We ran r²SCAN+rVV10 on a 4-atom Ta cluster on Si(111), with one CH3 on each top Si atom (unreacted with the surface) (remark: this method missed its lab check; may include a change of the surface itself; rests on an intact structure that is metastable against reacting with the surface) and found that its energy of the heaped or upright form less the flat-lying form is -0.96 eV. When cyclo[CCHCHCH(O)CHCH](ads) + O(ads) → cyclo[CCCHCH(O)CHCH](ads) + OH(ads) on Mo(110) is calculated with r²SCAN+rVV10//rev-vdW-DF2 (remark: the same calculation in rev-vdW-DF2 missed its lab check), the activation barrier with respect to the separately adsorbed reactants is 1.48 eV. When the reaction CH2NH* → CH2N* + H* on Ni-terminated δ-Ni2Si(100) (axes b < a < c) is calculated with rev-vdW-DF2 (remark: not checked against measurements), the Δ_rE for separately adsorbed species is 0.26 eV. When an O atom (bonded to 2 In and 1 Ga at 1.86 to 2.14 Å) in InGaZnO4 in the amorphous phase (melt-quench model no. 1, without defects) is calculated with r²SCAN (remark: such values missed their lab check; a learned potential made the glass; the sign means little, as η is near 1), the ¹⁷O quadrupolar coupling constant C_Q is 3.71 MHz and the asymmetry parameter of the nuclear quadrupole interaction is 0.93. We ran PBEsol ΔSCF on r²SCAN+rVV10 geometries on a surface Ir atom (bonded to 9 Ir, and to Cl of the adsorbate; 0.1 Å above the adsorbate-free surface's top heavy atom) beside intact adsorbed MoO2Cl2 on bare Ir(111) (coverage 0.98 per nm²) (remark: its lab check passed, but had no case like this; partly dissociated, with a bond stretched by over 18%; at best metastable, as a reacted form is lower) and found that its iridium 4f7/2 electron binding energy below the Fermi level after calibration against a single experimental peak is 60.64 eV and its Ir 4f7/2 binding energy shift relative to the substrate peak is -0.17 eV. When the etch step (*O)3Si(OH) + HF(g) + H2O(g) → (*O)3SiF + H2O(g) + H2O(g) (HF replacing OH, with H2O as the proton's relay) on amorphous SiO2 with an OH coverage of 4.1 nm⁻² (reactant-state bonds at one Si centre: r(Si–O) = 1.59/1.61/1.64/1.65 Å, cell area = 1.45 nm²) is calculated with HSE06-D3(BJ)//r²SCAN+rVV10 (remark: not checked against measurements; one patch of a glass that a learned potential made; one site of one small amorphous model; the surface is metastable, as it has a lower form), the E_coads of both molecules before reaction (negative if bound) is -1.30 eV, the ΔE_r from isolated reactants to desorbed products is -0.23 eV, the energy of the adsorbed product state with respect to the separated reactants is -0.78 eV and the total desorption energy of both gaseous products is 0.54 eV. We ran rev-vdW-DF2 on the band of the bend of OH bonded to two Hf (the highest in wavenumber of 4 such; one mode per cell) at the reacting site after the step O-H* + Hf(OMe)4 → O-Hf(OMe)3* + MeOH on hydroxylated monoclinic HfO2(-111), with 2.3 terminal OH and 2.3 bridging OH per nm² (1.3 nm² cell) (remark: not checked against measurements; the product may have lower forms) and found that its infrared intensity I_⊥ (per cell, field perpendicular to the surface plane) is 2.5 km/mol. When the reaction CHO2* → H* + CO2 at a full inhibitor layer of HCOOH (bound by HCOOH → CHO2* + ½ H2; 7.6 per nm²) on bare Ru(0001) (1.57 nm² cell) is calculated with optB88-vdW//r²SCAN+rVV10 (remark: r2SCAN+rVV10 missed its lab check on layers' densities and losses), the reaction energy to the adsorbed products is 1.04 eV, the overall reaction energy to the desorbed, non-interacting products is 0.99 eV and the ΔE_des (gaseous product) is -0.04 eV. We ran LC-ωPBE-D3(BJ)/SMD//B3LYP-D4 with no outer waters on the aqueous conversion of [Zn(C3H4N2)(H2O)5]²⁺ (octahedral, singlet, ligand bound by 1 ring N, protonated at ring N) to [Zn(C3H4N2)(H2O)4]²⁺ (trigonal bipyramidal, singlet, ligand bound by 1 ring N, protonated at ring N) (balanced by liquid water; ligand, in any protonation state: pyrazole) (remark: not checked against measurements) and found that its standard Gibbs free energy change at 25 °C is 4.9 kJ/mol. We ran rev-vdW-DF2 with HSE06 band edges on C on B's site in zinc-blende BP (space group F-43m) (with the pure elements as reservoirs) (remark: not checked against measurements) and found that its defect formation enthalpy with the Fermi energy at midgap is 2.21 eV and its equilibrium charge state for a mid-gap Fermi level is 1 e. We ran RPBE//rev-vdW-DF2 on the surface reaction CH3CCH2_ads → CH2CCH2_ads + H_ads on RhAl(110), Al/Rh termination (remark: not checked against measurements) and found that its Δ_rE for separately adsorbed species is 0.09 eV. We ran scalar-relativistic r²SCAN on the Ca–Se pair (neutral atoms, isolated) (lowest electronic state found, unrestricted calculation) and found that its number of unpaired electrons (n_α − n_β) at r = 1.2 Å is 2, its number of unpaired electrons (n_α − n_β) at r = 1.3 Å is 0.00, its number of unpaired electrons (n_α − n_β) at r = 1.4 Å is 2, its number of unpaired electrons (n_α − n_β) at r = 1.5 Å is 2, its number of unpaired electrons (n_α − n_β) at r = 1.6 Å is 0.00 and its number of unpaired electrons (n_α − n_β) at r = 1.8 Å is 0.00. When the splitting of Co(CO)2⁺ in vacuum into neutral Co(CO) and the CO cation is calculated with ωB97M-V//ωB97X-D3(BJ) (remark: not checked against measurements; the double hybrid and the other functionals disagree; unsure, as CCSD(T) disagrees; spin-contaminated), the D(0 K) is 9.15 eV. When a free-standing (001) film of 6 cation layers cut from anatase (I41/amd) TiO2 (2×2 cell, with 3 HF taken up on each face per 57 Å² cell) is calculated with PBEsol on r²SCAN+rVV10 geometries (remark: not checked against measurements), the surface energy γ (mean of both faces, relative to the crystal and free HF at 0 K) is -0.3 J m-2 and the binding energy per adsorbed HF relative to the pristine film (negative for favorable binding) is -1.652 eV. We ran r²SCAN with HSE06 band edges on the point defect Zn_{i} in ZB GaAs (remark: a lower state may be missing; spin-orbit coupling matters here, and is left out) and found that its (2+/+) defect level above the top of the valence band is 0.84 eV, its (2+/+) defect level below the bottom of the conduction band is 0.51 eV, its (+/0) defect level above the top of the valence band is 1.10 eV and its (+/0) defect level below the bottom of the conduction band is 0.26 eV. When the surface reaction CH4_ads → CH3_ads + H_ads on NiSi(111), Ni/Si termination is calculated with rev-vdW-DF2, the r(C···H) of the scissile bond in the transition structure is 1.42 Å, the transition-state imaginary-mode wavenumber with immobile slab atoms, sign dropped is 1239 cm^-1, the Q_ads^TS (Bader, net) is -0.30 e and the E_ZPE(TS) − E_ZPE(IS) is -0.13 eV. We ran HSE06 (partly with r²SCAN force constants) + T-matrix and Boltzmann transport on the point defect Ga_{Si} in 3C-SiC (space group F-43m) (charge -1, defect conc. 1E20 cm-3, w/o free-carrier scattering) (remark: the same calculation in r2SCAN missed its lab check on dopants that give free carriers) and found that its average phonon-defect relaxation rate 1/τ at 2 THz, mass mismatch only is 0.16 ns⁻¹, its average phonon-defect relaxation rate 1/τ at 3 THz, mass mismatch only is 1.0 ns⁻¹, its average phonon-defect relaxation rate 1/τ at 4 THz, mass mismatch only is 4.7 ns⁻¹, its average phonon-defect relaxation rate 1/τ at 6 THz, mass mismatch only is 81 ns⁻¹, its average phonon-defect relaxation rate 1/τ at 8 THz, mass mismatch only is 120 ns⁻¹ and its average phonon-defect relaxation rate 1/τ at 12 THz, mass mismatch only is 49 ns⁻¹. When ZrCl4 adsorbed on hydroxylated wurtzite ZnO(10-10), with 3.0 terminal OH, 3.0 bridging OH and 3.0 H2O per nm² (coverage 0.75 per nm², intact) is calculated with rev-vdW-DF2//r²SCAN+rVV10 (remark: not checked against measurements; a bond of the surface opens), the binding energy to the surface (negative if bound) is -1.84 eV. When the gas-phase reaction SiF4(SMe2) → SiF4 + Me2S is calculated with PBE0-D3(BJ) (remark: not checked against measurements; a ligand is only loosely held), the enthalpy of bond dissociation at 298 K is 14.4 kJ/mol and the reaction entropy at 298 K and 1 bar is 122 J/(mol K). We ran r²SCAN on an O atom (bonded to 1 In and 2 Zn; 2.82 Å from the defect) at interstitial H (charge -1; as H on metal; nearest metals In at 1.9 Å, In at 2.3 Å, Zn at 2.6 Å, Zn at 2.9 Å and In at 3.2 Å) in amorphous In-Zn oxide (In:Zn = 5:1) (remark: not checked against measurements; a learned potential made the glass; usually not the lowest form at this charge; without the cell's charged background, about 0.2 eV higher per unit of positive charge; with the core hole its sign may differ) and found that its initial-state O 1s core-level binding energy shift relative to the O average in the defect-free film is -0.64 eV and its O 1s BE shift (initial state only, same atom, defective minus pristine) is -0.21 eV. We ran r²SCAN+rVV10 on HfF4 adsorbed on the β-Si3N4(0001) surface bearing 6.0 F and 6.0 NH groups per nm² (molecularly adsorbed at 0.67 per nm²) and found that its Bader charge on the adsorbate (net, positive for electron loss) is -0.02 e and its adsorption-induced vacuum level shift is 0.44 eV. When CHCHO* → CHCO* + H* on W(110) is calculated with RPBE//rev-vdW-DF2, the barrier height from the adsorbed reactant to the transition state is 0.51 eV. When ethanol adsorbed on hydroxylated monoclinic ZrO2(-111) with 4.5 bridging OH nm⁻² (A = 1.33 nm², P = 10 Pa) is calculated with transition-state theory on ωB97M-V//r²SCAN+rVV10 (remark: not checked against measurements; includes a rearrangement of the surface), the log10 of the equilibrium fractional coverage by the intact molecule at 250 °C, ignoring reactions is -0.5. When the reaction CH3NH* → CH3N* + H* on Al/Ni-terminated NiAl(110) is calculated with rev-vdW-DF2 (remark: this method missed its lab check), the barrier height from the adsorbed reactant to the transition state is 0.81 eV.